Q: What does PBEsol give for Mn (Fm-3m) (at 6 GPa) (remark: doubtful)?
A: The enthalpy relative to the bcc structure is -84.88 meV/atom.